Computed values

* amorphous-phase In2O3, O atom (neighbours In at 2.06 Å (which has 4 O), In at 2.09 Å (5 O), In at 2.10 Å (6 O); 2.94 Å from the defect) at an O vacancy with one H 2.6 Å away (charge -1; as H on metal; the missing O was bonded to 4 In; the metals nearest to the vacant site are In at 1.8 Å, In at 2.1 Å, In at 2.3 Å, In at 3.0 Å and In at 3.9 Å): LAK ΔSCF on r²SCAN geometries (remark: not checked against measurements; a learned potential made the glass; it may ionize in a larger cell; metals trap two of the electrons, and in HSE06 such forms are almost never as stable as charge +1; without the cell's charged background, about 0.2 eV higher per unit of positive charge) O 1s binding energy relative to the average for oxygen in the defect-free film -0.15 eV
* elementary step Si2H6* → SiH3SiH2* + H* on the Ir(111) surface precovered by 2.5 Me-amd nm⁻², 1.61 nm² cell, Me-amd: N,N'-dimethylacetamidinate: harmonic transition-state theory on optB88-vdW//rev-vdW-DF2 (remark: the same calculation in rev-vdW-DF2 missed its lab check on clean surfaces' barriers; a bond is so stretched that an adsorbate may be little more than its pieces; the saddle is mainly another motion than the bond's breaking; further bonds break past the saddle) log₁₀(k_−1/s⁻¹), reverse step, per site with θ = 1 for each reacting adsorbate, T = 300 °C -6.8
* wurtzite ZnO, iridium substituting for zinc (IrZn), charge 0, spin 3/2, about C3v symmetry, nucleus: Zn with 4 O at 1.96 to 1.98 Å, 3.26 Å from the atom with the most spin, mean of 6 alike: HSE06 hybrid DFT C_Q(⁶⁷Zn) -3.22 MHz, quadrupolar asymmetry parameter η_Q 0.17, Voronoi spin population of the atom 0.008 electrons, s-orbital spin population in the atom's PAW sphere -0.001 electrons, atomic d spin population ρ_d (PAW sphere) 0.004 electrons
* vacant O site in amorphous Ga–Zn oxide (Ga:Zn = 1:2), mean over sites: HSE06 hybrid DFT (remark: a learned potential made the glass; not checked against measurements; the RPA puts such levels lower in energy) (+2/0) CTL below the CBM 0.23 eV, CTL (+2/0) depth from the CBM, including any downhill hop at each charge 0.12 eV